Calculated properties

With DFT-PBEsol, we obtain for Sc<sub>5</sub>Pt<sub>4</sub>Li in P4/mmm (ε<sub>biax</sub> = -2.4% in the (001) plane, all other strains zero) (remark: doubtful) an energy relative to the unstrained cell of 19.34 meV/atom.
With DFT-PBEsol, we obtain for K<sub>4</sub>Na<sub>2</sub>PBi in P-6m2 a shear modulus (Hill average) of 9.37 GPa, a Young's modulus (Hill average) of 23.50 GPa, an elastic constant C11 of 30.70 GPa, an elastic constant C12 of 12.31 GPa, an elastic constant C13 of 7.25 GPa and an elastic constant C33 of 29.36 GPa.
Calculations on Cu<sub>6</sub>Hf<sub>2</sub>TiAs<sub>6</sub> in P-31m with PET-MAD-S 1.6 (machine-learned potential) yield a lowest optical phonon at the zone centre (negative if imaginary) of 75.87 cm⁻¹.
With DFT-r2SCAN, we obtain for NiMgAs in F-43m a lowest optical phonon at the zone centre (negative if imaginary) of 170.4 cm⁻¹.
Calculations on Sn<sub>3</sub>Se<sub>5</sub>Te in R3 with r²SCAN+D3(BJ) yield an energy of formation of -0.38 eV/atom.
Calculations on C<sub>8</sub>H<sub>6</sub>Se<sub>2</sub> in P2<sub>1</sub>/c (at p = 4 GPa) with HSE06+D3 yield a volume of 10.2 Å³/atom.
Calculations on Sc<sub>4</sub>Sn<sub>3</sub>Ge in Pmm2 (under uniaxial strain of -3% in the [001] direction) with DFT-r2SCAN yield a volume of 22.2 Å³/atom.
Calculations on FePSe in P2<sub>1</sub>/c (+1.5% [001] uniaxial strain, lateral dimensions fixed) with DFT-HSE06 yield a mean distance to the nearest neighbour of 2.291 Å, a shortest distance from P to its first shell of neighbours of 2.291 Å and a longest distance from P to its first shell of neighbours of 2.341 Å.
With DFT-r2SCAN, we obtain for TiFeAs in P-62m an energy of formation of -0.55 eV/atom.
Calculations on In<sub>2</sub>Si<sub>2</sub>O<sub>7</sub> in C2/m (under uniaxial strain of +0.8% in the [001] direction) with DFT-HSE06 yield a computed band gap of 4.75 eV.
Calculations on LiSb<sub>3</sub>O<sub>4</sub>Br<sub>2</sub> in Amm2 (biaxially strained by -2% in the (100) plane) with r²SCAN+D4+SOC yield a mean electron mass of 0.53 m_e.
With PET-OMat-S (machine-learned potential), we obtain for RuCo<sub>3</sub>Ge<sub>3</sub>Si in R3 an energy of formation of -0.28 eV/atom.